Computed values

(010) BiRhSe surface (space group Pbca) / r²SCAN+rVV10 / specific surface energy 1.04 J m⁻²
LaOs3IrSb12 (space group R-3), (13-41) surface / r2SCAN (remark: may be polar) / specific surface energy 1.17 J m⁻²